With r²SCAN, we obtain for orthorhombic LaZrGa3 in Cmcm an interband part of Im ε(ω) at a photon energy of 3 eV of 13 and an interband part of Im ε(ω) at a photon energy of 5 eV of 11. Calculations on tetragonal V4ReRu in P4/mmm with r²SCAN yield an interband part of Im ε(ω) at a photon energy of 0.5 eV of 54, an interband part of Im ε(ω) at a photon energy of 0.75 eV of 34, an interband part of Im ε(ω) at a photon energy of 1 eV of 40, an interband part of Im ε(ω) at a photon energy of 1.25 eV of 36, an interband part of Im ε(ω) at a photon energy of 1.5 eV of 32 and an interband part of Im ε(ω) at a photon energy of 2 eV of 33. Calculations on rhombohedral AgZn4Al2 in R-3m with r²SCAN yield an interband part of Im ε(ω) at a photon energy of 3 eV of 4.5 and an interband part of Im ε(ω) at a photon energy of 5 eV of 1.5. With r2SCAN+rVV10, we obtain for CuAuTe in C2/m an interband part of Im ε(ω) at a photon energy of 3 eV of 14 and an interband part of Im ε(ω) at a photon energy of 5 eV of 8.5.